[r²SCAN-D4/SMD//B3LYP-D4] the aqueous cleavage of the Si-H bond of Si(OSiH3)(SiH3)2-H (a cluster model of silicon's native oxide) by water (helped by NH3), 3 further explicit waters, etchant at 1 mol/L, associative path (remark: this method missed its lab check; the change with temperature is unreliable): log10 of the Eyring rate per bond in s⁻¹ (80 °C, 1 mol/L of etchant) = 4.2
[ωB97M-V/C-PCM//B3LYP-D4] solution-phase (water) cleavage of Ge-H in cluster GeH2(GeH3)-H representing Ge, by H2O aided by NH3, with 3 extra water molecules treated explicitly, 1 mol L⁻¹ etchant, direct pathway involving no adduct (remark: this method missed its lab check; the change with temperature is unreliable; ωB97M-V's barriers for Ge and SiGe are far above those from measured etch rates): log10 of the Eyring rate per bond in s⁻¹ (80 °C, 1 mol/L of etchant) = -12.1
[r²SCAN-D4/SMD//B3LYP-D4] F⁻-induced Sc–N bond scission in the ScN model cluster ScF2(H2O)-NHSc(OH)2(H2O) in water, 1 M etchant, 3 more waters treated explicitly, bond from the metal to the incoming group forms first (remark: this method missed its lab check; the change with temperature is unreliable; the metal has fewer neighbors than in many solids, so may react far more easily than its film; the metal may hold too few waters; ωB97M-V's barriers on metals are below measured ones; forms with a further bridge, which can be much lower, were left out): log10 of the Eyring rate per bond in s⁻¹ (80 °C, 1 mol/L of etchant) = 6.1
[LC-ωPBE-D3(BJ)/SMD//B3LYP-D4] cleavage of the Si–O bond by HF in water for the Si(OH)2F-OSi(OH)3 cluster model of SiO2, A-type (associative) path, +1 explicit H2O, 1 M etchant (remark: this method missed its lab check; the change with temperature is unreliable): log10 of the Eyring rate per bond in s⁻¹ (80 °C, 1 mol/L of etchant) = 2.7
[r²SCAN-D4/SMD//B3LYP-D4] reaction in water in which HF, acting with H3PO4, cleaves the Si–O bond of a Si(OSiH3)2(OH)-OH cluster used to model SiO2, 3 additional explicit water molecules, 1 M preassociated etchant, associative pathway (remark: this method missed its lab check; the change with temperature is unreliable): log10 of the Eyring rate per bond in s⁻¹ (80 °C, 1 mol/L of preassociated etchant) = 3.6, log10 of the Eyring rate per bond in s⁻¹ (160 °C, 1 mol/L of preassociated etchant) = 3.1
[r²SCAN-D4/SMD//B3LYP-D4] water-induced Si–O bond rupture in a low-κ organosilicate modeled as a Si(CH3)(OH)2-OSiH3 cluster in aqueous solution, microsolvated by 4 additional waters, in pure water, associative channel (remark: this method missed its lab check; the change with temperature is unreliable): log10 of the Eyring rate per bond in s⁻¹ (80 °C, in pure water) = -1.8, log10 of the Eyring rate per bond in s⁻¹ (160 °C, in pure water) = -1.0
[LC-ωPBE-D3(BJ)/SMD//B3LYP-D4] cleavage of the Ge–O bond by HF in water for the Ge(OH)3-OGe(OH)3 cluster model of GeO2, A-type (associative) path, +1 explicit H2O, 1 M etchant (remark: this method missed its lab check; the change with temperature is unreliable): log10 of the Eyring rate per bond in s⁻¹ (80 °C, 1 mol/L of etchant) = 5.4
[LC-ωPBE-D3(BJ)/SMD//B3LYP-D4] cleavage of the SiF2-Si back bond (the Si-Si bond) by aqueous OH⁻ and N(CH3)4⁺ on an edge of a ten-atom Si cluster capped with H, representing a Si(100) face, 3 additional explicit water molecules, 1 M preassociated etchant, associative pathway (remark: this method missed its lab check; the change with temperature is unreliable; rough, as its top isn't a saddle): log10 of the Eyring rate per bond in s⁻¹ (80 °C, 1 mol/L of preassociated etchant) = 5.7
[r²SCAN-D4/SMD//B3LYP-D4] combined attack of HF and H3O⁺ in water that cleaves the Ge–N bond of the oxidized germanium nitride surface model GeF3-NH2, 3 additional explicit water molecules, 1 M preassociated etchant, associative pathway (remark: this method missed its lab check; the change with temperature is unreliable): log10 of the Eyring rate per bond in s⁻¹ (80 °C, 1 mol/L of preassociated etchant) = -1.6
[r²SCAN-D4/SMD//B3LYP-D4] aqueous cleavage of the Ge-N bond of Ge(OH)3-NHGeH3 (a cluster model of germanium oxynitride) by H2O2 (keeping its O-O bond), plus 3 explicit H2O, etchant conc. 1 M, proceeding associatively (remark: this method missed its lab check; the change with temperature is unreliable): log10 of the Eyring rate per bond in s⁻¹ (80 °C, 1 mol/L of etchant) = 6.3
[r²SCAN-D4/SMD//B3LYP-D4] water-induced Si–Cl bond scission in the Si(SiH3)3–Cl cluster model of post-halogen-etch Si in aqueous media, 1 extra explicit H2O, pure water with no added etchant, direct, adduct-free (remark: this method missed its lab check; the change with temperature is unreliable; rough, as its top isn't a saddle; a lower path may exist): log10 of the Eyring rate per bond in s⁻¹ (80 °C, in pure water) = -0.5, log10 of the Eyring rate per bond in s⁻¹ (160 °C, in pure water) = 0.7
[r²SCAN-D4/SMD//B3LYP-D4] aqueous reaction of the OH⁻ ion with HfF3–OSi(OH)3 (a molecular model of hafnium silicate) to cleave the Hf–O linkage, hydrolysis reaction, 3 additional explicit waters, etchant concentration 1 mol/L (remark: this method missed its lab check; the metal has fewer neighbors than in many solids, so may react far more easily than its film; the metal may hold too few waters; ωB97M-V's barriers on metals are below measured ones; forms with a further bridge, which can be much lower, were left out): log10 of the Eyring rate per bond in s⁻¹ (25 °C, 1 mol/L of etchant) = 4.6
[PBE0-D3(BJ)/SMD//B3LYP-D4] rupture of the Ti–O bond of Ti(OH)3-OTi(OH)3 (a molecular model of TiO2) on attack by acetic acid in water, 1 M etchant, 3 more waters treated explicitly, bond from the metal to the incoming group forms first (remark: this method missed its lab check; the change with temperature is unreliable; rough, as its top isn't a saddle; B3LYP-D4 and ωB97M-V disagree, so the saddle may be misplaced; the metal has fewer neighbors than in many solids, so may react far more easily than its film; the metal may hold too few waters; ωB97M-V's barriers on metals are below measured ones; forms with a further bridge, which can be much lower, were left out): log10 of the Eyring rate per bond in s⁻¹ (80 °C, 1 mol/L of etchant) = 5.4
[PBE0-D3(BJ)/SMD//B3LYP-D4] cleavage of the Nb–O bond by H3PO4 in water for the NbO(OH)2-ONbO(OH)2 cluster model of Nb2O5, 1 M etchant, 3 more waters treated explicitly, bond from the metal to the incoming group forms first (remark: this method missed its lab check; the change with temperature is unreliable; the metal has fewer neighbors than in many solids, so may react far more easily than its film; the metal may hold too few waters; ωB97M-V's barriers on metals are below measured ones; forms with a further bridge, which can be much lower, were left out): log10 of the Eyring rate per bond in s⁻¹ (80 °C, 1 mol/L of etchant) = 8.2, log10 of the Eyring rate per bond in s⁻¹ (160 °C, 1 mol/L of etchant) = 8.9
[ωB97M-V/C-PCM//B3LYP-D4] attack of H3PO4(aq) that breaks the Si–N bond of Si(NH2)2(OH)-NHSiH3 (a cluster representing silicon nitride), plus 4 explicit H2O, etchant conc. 1 M, proceeding associatively (remark: this method missed its lab check; the change with temperature is unreliable; probably overstates the barrier, as another protonated group would leave first; ωB97M-V's Si-N barriers are far below those from measured etch rates): log10 of the Eyring rate per bond in s⁻¹ (80 °C, 1 mol/L of etchant) = 7.3, log10 of the Eyring rate per bond in s⁻¹ (160 °C, 1 mol/L of etchant) = 8.0
[ωB97M-V/C-PCM//B3LYP-D4] Si(GeH3)(OH)F-GeH3 + HO2⁻ reaction in aqueous solution (Si–Ge bond oxidation, SiGe cluster model), with 3 extra water molecules treated explicitly, 1 mol L⁻¹ etchant, oxidation via a multistep mechanism (remark: this method missed its lab check; the change with temperature is unreliable; ωB97M-V's barriers for Ge and SiGe are far above those from measured etch rates): log10 of the Eyring rate per bond in s⁻¹ (80 °C, 1 mol/L of etchant) = 6.5
[ωB97M-V/C-PCM//B3LYP-D4] reaction in water in which HF, acting with HCl, cleaves the Si–Ge bond of a Si(GeH3)(OH)2-GeH3 cluster used to model SiGe, 3 additional explicit water molecules, 1 M preassociated etchant, associative pathway (remark: this method missed its lab check; the change with temperature is unreliable; ωB97M-V's barriers for Ge and SiGe are far above those from measured etch rates): log10 of the Eyring rate per bond in s⁻¹ (80 °C, 1 mol/L of preassociated etchant) = -1.5
[LC-ωPBE-D3(BJ)/SMD//B3LYP-D4] aqueous cleavage of the Si-Ge bond of Si(OH)-Ge at a corner of a ten-atom cage cut from silicon and capped with H, as on a (111) face, with Si elsewhere (a cluster model of SiGe) by water, microsolvated by 3 additional waters, in pure water, direct adduct-free channel (remark: this method missed its lab check; the change with temperature is unreliable; ωB97M-V's barriers for Ge and SiGe are far above those from measured etch rates): log10 of the Eyring rate per bond in s⁻¹ (80 °C, in pure water) = -1.9, log10 of the Eyring rate per bond in s⁻¹ (160 °C, in pure water) = -0.8
[ωB97M-V/C-PCM//B3LYP-D4] aqueous-phase Hf–O bond scission in the cluster model Hf(OH)3–OZr(OH)3 of doped or mixed HfO2 by a HF + H3O⁺ etchant, 3 additional explicit water molecules, 1 M preassociated etchant, incoming ligand binds to the metal first (remark: this method missed its lab check; the change with temperature is unreliable; the metal has fewer neighbors than in many solids, so may react far more easily than its film; the metal may hold too few waters; ωB97M-V's barriers on metals are below measured ones; forms with a further bridge, which can be much lower, were left out): log10 of the Eyring rate per bond in s⁻¹ (80 °C, 1 mol/L of preassociated etchant) = 4.4
[PBE0-D3(BJ)/SMD//B3LYP-D4] cleavage by HF in water of the Si-O bond linking Si(CH2Cl)(CH3)2 and OSiH3 in a cluster model of a silylated oxide or low-k film, plus 3 explicit H2O, etchant conc. 1 M, proceeding associatively (remark: this method missed its lab check; the change with temperature is unreliable): log10 of the Eyring rate per bond in s⁻¹ (80 °C, 1 mol/L of etchant) = -4.3
[PBE0-D3(BJ)/SMD//B3LYP-D4] aqueous Ge(OH)3-OSiH3 + HF reaction (Ge–O cleavage, SiGe oxide cluster model), plus 6 explicit H2O, etchant conc. 1 M, proceeding associatively (remark: this method missed its lab check; the change with temperature is unreliable): log10 of the Eyring rate per bond in s⁻¹ (80 °C, 1 mol/L of etchant) = 5.3
[LC-ωPBE-D3(BJ)/SMD//B3LYP-D4] aqueous-phase reaction of F⁻ with the hafnium silicate model cluster SiF3–OHf(OH)3 that breaks the Si–O bond, plus 3 explicit H2O, etchant conc. 1 M, proceeding associatively (remark: this method missed its lab check; the change with temperature is unreliable; the metal has fewer neighbors than in many solids, so may react far more easily than its film; the metal may hold too few waters; forms with a further bridge, which can be much lower, were left out): log10 of the Eyring rate per bond in s⁻¹ (80 °C, 1 mol/L of etchant) = 6.8
[LC-ωPBE-D3(BJ)/SMD//B3LYP-D4] reaction SiH2(SiH3)-SiH3 + OH⁻ (Si-Si cleavage, aqueous, Si cluster model), plus 2 explicit H2O, etchant conc. 1 M, proceeding associatively (remark: this method missed its lab check; the change with temperature is unreliable): log10 of the Eyring rate per bond in s⁻¹ (80 °C, 1 mol/L of etchant) = 3.6
[PBE0-D3(BJ)/SMD//B3LYP-D4] aqueous cleavage of the Ge-Ge bond of Ge(OH)2-Ge on an edge of a ten-atom cage cut from germanium and capped with H, as on a (100) face (a cluster model of germanium) by water, microsolvated by 3 additional waters, in pure water, direct adduct-free channel (remark: this method missed its lab check; the change with temperature is unreliable; rough, as its top isn't a saddle; ωB97M-V's barriers for Ge and SiGe are far above those from measured etch rates): log10 of the Eyring rate per bond in s⁻¹ (80 °C, in pure water) = -7.6, log10 of the Eyring rate per bond in s⁻¹ (160 °C, in pure water) = -5.4
[r²SCAN-D4/SMD//B3LYP-D4] In–As bond oxidation in In(OH)2(H2O)-AsH2 (InAs cluster model) by aqueous H2O2, with 3 extra water molecules treated explicitly, 1 mol L⁻¹ etchant, oxidation via a multistep mechanism (remark: this method missed its lab check; the metal has fewer neighbors than in many solids, so may react far more easily than its film; the metal may hold too few waters; ωB97M-V's barriers on metals are below measured ones): log10 of the Eyring rate per bond in s⁻¹ (25 °C, 1 mol/L of etchant) = 0.5
[PBE0-D3(BJ)/SMD//B3LYP-D4] aqueous reaction of water with the MoO3 model cluster MoO2(OH)-OMoO2OH that breaks the Mo–O bond, hydrolysis in pure water, 2 additional explicit water molecules (remark: this method missed its lab check; the change with temperature is unreliable; the metal has fewer neighbors than in many solids, so may react far more easily than its film; the metal may hold too few waters; ωB97M-V's barriers on metals are below measured ones; forms with a further bridge, which can be much lower, were left out): log10 of the Eyring rate per bond in s⁻¹ (80 °C, in pure water) = 5.4, log10 of the Eyring rate per bond in s⁻¹ (160 °C, in pure water) = 5.0
[r²SCAN-D4/SMD//B3LYP-D4] aqueous cleavage of the Si-O bond of Si(OH)3-OPO(OH)2 (a cluster model of phosphosilicate glass) by OH⁻ with N(CH3)4⁺, 3 additional explicit water molecules, 1 M preassociated etchant, associative pathway (remark: this method missed its lab check; the change with temperature is unreliable): log10 of the Eyring rate per bond in s⁻¹ (80 °C, 1 mol/L of preassociated etchant) = 5.0
[PBE0-D3(BJ)/SMD//B3LYP-D4] H3PO4-induced Ge–O bond rupture in the germanium model cluster GeH(GeH3)2–OH in aqueous media, plus 3 explicit H2O, etchant conc. 1 M, proceeding associatively (remark: this method missed its lab check; rough, as its top isn't a saddle): log10 of the Eyring rate per bond in s⁻¹ (25 °C, 1 mol/L of etchant) = 4.0
[PBE0-D3(BJ)/SMD//B3LYP-D4] F⁻-induced Ga–N bond scission in the GaN model cluster Ga(OH)F(H2O)-NHGa(OH)2(H2O) in water, 1 M etchant, 3 more waters treated explicitly, bond from the metal to the incoming group forms first (remark: this method missed its lab check; the change with temperature is unreliable; the metal has fewer neighbors than in many solids, so may react far more easily than its film; the metal may hold too few waters; ωB97M-V's barriers on metals are below measured ones; forms with a further bridge, which can be much lower, were left out): log10 of the Eyring rate per bond in s⁻¹ (80 °C, 1 mol/L of etchant) = 4.2
[r²SCAN-D4/SMD//B3LYP-D4] the aqueous cleavage of the Si-N bond of Si(OH)3-NHSi(NH2)3 (a cluster model of silicon nitride) by water (helped by H3PO4), 3 further explicit waters, etchant at 1 mol/L, associative path (remark: this method missed its lab check; the change with temperature is unreliable; ωB97M-V's Si-N barriers are far below those from measured etch rates): log10 of the Eyring rate per bond in s⁻¹ (80 °C, 1 mol/L of etchant) = 3.9, log10 of the Eyring rate per bond in s⁻¹ (160 °C, 1 mol/L of etchant) = 5.5
[ωB97M-V/SMD//B3LYP-D4] Si–H bond breaking in the silicon cluster model SiH(SiH3)2–H by the OH⁻ anion and N(CH3)4⁺ cation in aqueous solution, 3 additional explicit water molecules, 1 M preassociated etchant, associative pathway (remark: this method missed its lab check; the change with temperature is unreliable; rough, as its top isn't a saddle): log10 of the Eyring rate per bond in s⁻¹ (80 °C, 1 mol/L of preassociated etchant) = 1.8
[LC-ωPBE-D3(BJ)/SMD//B3LYP-D4] Si–N bond-breaking reaction between HF and SiF2-NH in the Si3N4 model ring SiF2NH(SiH2NH) under aqueous conditions, plus 3 explicit H2O, etchant conc. 1 M, proceeding associatively (remark: this method missed its lab check; the change with temperature is unreliable; ωB97M-V's Si-N barriers are far below those from measured etch rates): log10 of the Eyring rate per bond in s⁻¹ (80 °C, 1 mol/L of etchant) = 6.4